* Cu diffusion along the coincidence interface of Ru(0001) with O-terminated α-quartz SiO2(0001), matched at 13:4 surface cells, rotated by 13.9°, SiO2 strained by -0.9% and -0.9%: PBEsol (remark: the same calculation in r2SCAN missed its lab check; an idealized interface) migration barrier of the pair of substitutional Cu and a vacancy on Ru sites (along [2-1-10]) 2.62 eV, migration barrier of the pair of substitutional Cu and a vacancy on Ru sites (along [01-10]) 2.62 eV, migration barrier of the Cu interstitial or interstitialcy (along [2-1-10]) 0.75 eV, migration barrier of the Cu interstitial or interstitialcy (along [01-10]) 0.75 eV